DFT results

r2SCAN+rVV10 run on In2CuGeO5 (P3m1), on the lattice of Sc2CuGeO5 (remark: doubtful: the cells may be in different spin or electronic states, so their differences needn't come from the stated change) finished: N(E) within ~0.2 eV of E_F = 0.373 states/eV per atom
r²SCAN run on LuAgS2 (I41md) finished: average electron effective mass = 0.28 m_0
LAK run on TaW3 (Immm) (remark: doubtful: it includes the strain energy of another functional's geometry) finished: formation energy = -0.07 eV/atom
HSE run on Bi2GeO5 (Cmc21), +2% biaxial strain in the (100) plane, other dimensions held finished: theoretical energy band gap = 3.72 eV; vs experiment: Bi2GeO5 (orthorhombic, Cmc21): optical gap = 3.35 eV (powder, nanostructure, from absorption edge near 370 nm, nanosheet microflowers, UV-vis diffuse reflectance)
PBEsol+DMFT run on NiBiNO (P4/nmm), P = 12 GPa finished: largest lasting magnetic moment of any d shell in the paramagnetic regime = 0.059 μB, instantaneous d-shell moment (maximum over sites) = 1.077 μB, quasiparticle mass renormalization = 1.177
GGA-PBEsol run on VCo2Ga (Pm-3m) finished: theoretical density = 8.564 g/cm^3, average nearest-neighbor distance ⟨d_NN⟩ = 2.442 Å, lattice parameter a = 5.698 Å
HISS run on CF3I (Cmce), P = 0.5 GPa finished: theoretical energy band gap = 5.07 eV
mBEEF run on Hf2FeCo6 (C2/m), (010) plane strained biaxially by +3% finished: N(E) within ~0.2 eV of E_F = 0.732 states/eV per atom, spin polarization P close to the Fermi level = -33.54 %, largest on-site spin moment = 2.431 μB
SevenNet-l3i5 (machine-learned potential) run on LiRu3C (Pm-3m) finished: longitudinal wave velocity of the polycrystalline aggregate = 6.076 km s⁻¹, transverse wave speed c_T in a polycrystalline solid = 2.229 km s⁻¹, Debye temperature from elastic constants = 322.3 K
DSH run on C10H8As3O6V (C2) finished: theoretical minimum direct band gap = 3.759 eV
rev-vdW-DF2 run on SrPtGe3 (I4mm) finished: V/N = 21.5 A^3/atom
r²SCAN run on NbAuAl (P63/mmc) finished: C33 = 243.6 GPa, C44 = 79.03 GPa, Voigt-Reuss-Hill Poisson ratio ν_VRH = 0.310, longitudinal wave velocity of the polycrystalline aggregate = 5.064 km s⁻¹, transverse wave speed c_T in a polycrystalline solid = 2.659 km s⁻¹, Debye temperature from elastic constants = 346.4 K
GGA-PBEsol run on Mn4CoRh7Al4 (P-43m) finished: formation energy = -0.60 eV/atom
GGA-PBEsol run on Cs2RbLaF6 (Fm-3m) finished: V/N = 24.2 A^3/atom
HSE run on ZrTaN2 (Pmma) finished: V/N = 11.1 A^3/atom
r²SCAN run on monoclinic AlNbO4, +1.6% [010] uniaxial strain, lateral dimensions fixed finished: theoretical energy band gap = 3.97 eV